According to DFT-r2SCAN, β-NaFeO2-type CdGeN2 has a pressure dependence of the mean index of refraction d⟨n⟩/dP of -7.41 10⁻³ per GPa, a maximum stress-optic coefficient of 6.74 per TPa, a maximum acousto-optic figure of merit M2 for longitudinal waves of 9.57 10⁻¹⁵ s³/kg and a highest value of the Brillouin figure n⁷p²/(ρv) of 261.4 10⁻⁹ m² s/kg.
At the DFT-r2SCAN level, LaZn2NbN4 (I-42m) shows a density of 6.39 g/cm^3, a decomposition energy (negative if stable) of -9 meV/atom and a cohesive energy (E_coh) of 4.95 eV per atom.
At the Boltzmann equation in PET-MAD, on a structure that the potential relaxed and DFT didn't level, Be4TeO7 (F-43m) (temperature: 300) shows a coherence (tunnelling) conductivity normalised to total κL at room temperature (BTE, MLIP force constants) of 0.99 %, a fractional four-phonon scattering rate Γ4/Γ_tot of heat-carrying phonons at room temperature from the Boltzmann transport equation (BTE) using an ML interatomic potential of 3.8 %, a phonon MFP at 50% of cumulative κL at room temperature from the Boltzmann transport equation with an MLIP of 135.0 nm, a lattice thermal conductivity along the a axis at room temperature from the Boltzmann transport equation with a machine learning interatomic potential of 67.04 W m⁻¹ K⁻¹, a MLIP-BTE κl ∥ b at room temperature of 67.04 W m⁻¹ K⁻¹ and a lattice thermal conductivity κL in the c direction at room temperature from the phonon BTE with a machine learning interatomic potential of 67.04 W m⁻¹ K⁻¹.
According to DFT-r2SCAN, PbBi2ThSi3O12 (P2_13) has a density of 6.67 g/cm^3, a decomposition energy (negative if stable) of 29 meV/atom and a cohesive energy (E_coh) of 5.82 eV per atom.
According to DFT-r2SCAN, Co5Si9P (P-1) has a formation energy of -0.40 eV per atom.
According to r²SCANh, SmHS (P6_3/mmc) has a volume per atom of 16.2 A^3/atom.
At the MPB, on r²SCAN with the gap of HSE06 level, YAgZnTe3 (R3m) shows a minimum center-to-center spacing of two waveguides at a wavelength of 1550 nm of 1293 nm.
According to DFT-PBEsol, Ti4Ir3 (C2/m) has a bulk modulus B of 217 GPa.